Simulation summary

Task: estimate the rSCAN result for TaNbC2 (P-6m2).
Answer: density of states within about 0.2 eV of the Fermi energy 0.424 states/eV per atom and average Fermi velocity 6.285 10⁵ m/s

Task: estimate the PW91 result for Li2HgSn (F-43m) (remark: doubtful).
Answer: density of states within about 0.2 eV of the Fermi energy 0.125 states/eV per atom